Simulation summary

We ran HSE06 on r²SCAN geometries on an O atom (bonded to 1 In and 2 Ga; 2.99 Å from the defect) at interstitial H (charge -1; as H on metal; nearest metals Zn at 1.7 Å, In at 2.0 Å, In at 2.6 Å, Zn at 3.0 Å and Ga at 3.1 Å) in a-InGaZnO (In:Ga:Zn = 1:2:1) (remark: such values missed their lab check; a learned potential made the glass; usually not the lowest form at this charge) and found that its C_Q (e²qQ/h) of ¹⁷O is 4.94 MHz.
We ran RPBE on rescaled r²SCAN geometries on vacancy-trapped nitrogen in hexagonal Ti (P6$_3$/mmc) (vacancies in thermal equilibrium, NH$_3$ and H$_2$ partial pressures of 1 bar each, neglecting compound formation) (remark: not checked against measurements; a site further from the vacancy may bind it more; beyond the dilute limit, so only a formal value) and found that its common logarithm of the equilibrium N-to-host atom ratio in solid solution at 100 °C is 11.5, its common logarithm of the equilibrium N-to-host atom ratio in solid solution at 400 °C is 7.3 and its common logarithm of the equilibrium N-to-host atom ratio in solid solution at 800 °C is 5.5.
When the gas-phase reaction Zr(NEt2)4 → Zr(NHEt)(NEt2)3 + C2H4 is calculated with ωB97M(2)//PBE0-D3(BJ) (remark: not checked against measurements), the enthalpy of activation at 298 K (one step) is 262.1 kJ/mol.
We ran r²SCAN with HSE06 band edges + a polaron self-interaction correction on $\mathrm{Si_{i}}$ in rutile (TiO$_2$) (remark: a lower state may be missing) and found that its E$_{ZPL}$ (hole capture, initial charge +3) is 3.19 eV, its d$_{FC}$ (hole capture, initial charge state +3) is 0.63 eV, its mean phonon energy ħω for hole capture at q = +3 is 84 meV, its Huang–Rhys factor (lower bound) for hole capture in the +3 charge state is 7.5, its ΔE$_b$ (classical, nonradiative hole capture, q = +3) is 2.62 eV and its spectral width of the emission at T = 300 K (h⁺ capture, initial q = +3) is 0.56 eV.